Simulation summary

Ir4ZnMgO8 (space group F-43m)
functional: PBEsol
remark: doubtful
cell volume per atom: 11.5 A^3/atom